DFT results

Task: estimate the r²SCAN result for the (10-10) surface of Ga3AlIn2N6 (P31m) (9.9 Å film).
Answer: ionization energy 5.57 eV

Task: estimate the MS2 result for a Cd<sub>Al</sub> center in RhCuAl<sub>4</sub> (I422) (1-in-16 replacement) (remark: doubtful: it includes the strain energy of another functional's geometry).
Answer: substitution energy 0.88 eV

Q: What does GGA-PBE give for 2H-silver(0001) (9.6 Å thick)?
A: The surface energy is 0.71 J/m2.
In experiments on Ag (Fm-3m), the mean surface energy is 1.14 J/m².

Task: estimate the HSE06@PBE result for the (10-10) surface of cinnabar HgTe (P3121) (6.8 Å film).
Answer: calculated smallest direct gap 1.273 eV
In the lab, bulk HgTe (F-43m) shows a band gap of 0.0 eV (300 K).

Task: estimate the HSE06@PBE result for alpha-quartz germanium dioxide (P3<sub>2</sub>21).
Answer: calculated band gap 5.03 eV
When it is measured, the band gap is 6.6 eV (hexagonal, quartz type).

Q: What does GGA-PBEsol give for V<sub>2</sub>Al<sub>5</sub>(100) (P4/mbm) (9.0 Å thick)?
A: The calculated band gap is 0.00 eV.

Q: What does WC give for a Sb<sub>Cr</sub> center in Li<sub>2</sub>CrF<sub>6</sub> (P4<sub>2</sub>/mnm) (1-in-4 replacement)?
A: The net spin moment of the cell is 7 μB and the largest spin moment on one atom is 2.163 μB.

Task: estimate the DFT-LDA result for BeZnGe2As2P2 (C2).
Answer: volume 19.3 Å³/atom

Task: estimate the GGA-PBEsol result for the (100) surface of LiBGeO4 (I-4) (6.8 Å film).
Answer: electron affinity 3.31 eV

Task: estimate the r2SCAN+D3(BJ)-ATM result for DyLaRu<sub>6</sub>BC<sub>3</sub> (P-6m2) (remark: doubtful: the cell isn't fully relaxed).
Answer: volume 12.8 Å³/atom

Task: estimate the GGA-PBE result for wurtzite cadmium oxide(10-10) (6.2 Å thick) (remark: doubtful: it includes the strain energy of another functional's geometry).
Answer: surface energy 0.86 J/m2
In experiments on CdO (Fm-3m), the mean surface energy is 0.5 J/m² (rough surface enthalpy from heat of dissolution of powder, heat of solution calorimetry).

Task: estimate the DFT-LDA result for a (010) film of TaMo (about 9 Å thick ({110} on the underlying cubic axes), with Ti for the outermost Ta).
Answer: density of states within about 0.2 eV of the Fermi level 1.200 states/eV per atom

Task: estimate the PET-OMAD-S (machine-learned potential) result for Ti<sub>2</sub>Mo<sub>2</sub>CN (I-4m2).
Answer: volume 12.3 Å³/atom

Task: estimate the MACE-MPA-0+D3(BJ) (machine-learned potential) result for MgSn<sub>3</sub>O<sub>4</sub> (I4mm).
Answer: energy of formation -1.71 eV/atom

Task: estimate the GGA-PBE result for the (11-20) surface of GaAlN2 (P3m1) (9.5 Å film).
Answer: mean distance to the nearest neighbour 1.877 Å, distance between the film's outermost nuclei 8.061 Å and shortest distance between two atoms 1.804 Å

Q: What does GGA-PBEsol give for L10 CoPt(110) (P4/mmm) (5.6 Å thick)?
A: The surface energy is 2.63 J/m2.